{"formula": "Rb2KTlI4", "sg": "P2/m", "case": "neutral I vacancy (next to 1 K, 3 Rb and 2 Tl), 32-atom cell", "xc": "HSE06", "calculated largest gap near E_F [eV]": 2.857, "calculated highest occupied to lowest unoccupied eigenvalue gap [eV]": 0.833, "net spin magnetisation per cell [μ_B]": 1, "largest local magnetic moment (spin contribution) [μ_B]": 0.158}
{"formula": "Ir3Ni4", "sg": "I4/mmm, no. 139", "case": "Rh-on-Ir substitution (RhIr) (next to 8 Ir and 4 Ni), 1 of 15 replaced", "xc": "r2SCAN", "lattice parameter a [angstrom]": 2.667, "unit-cell parameter c [angstrom]": 23.88, "mean distance between the dopant and its 12 nearest neighbours [angstrom]": 2.640, "relative change in volume per atom [%]": -0.138}
{"formula": "(010)-oriented MnFe5Co2 surface", "sg": "Cmm2, no. 35", "case": "3.9 Å thick layer", "xc": "PBEsol", "remark": "doubtful", "calculated band gap E_g [eV]": 0.00}
{"formula": "SnGe7Se7Te", "sg": "Pmm2, no. 25", "case": "neutral Sn on the Ge site (SnGe) (site 4 of 5), 32-atom supercell, referenced to the pure elements", "xc": "PBEsol", "formation energy [eV]": -0.03}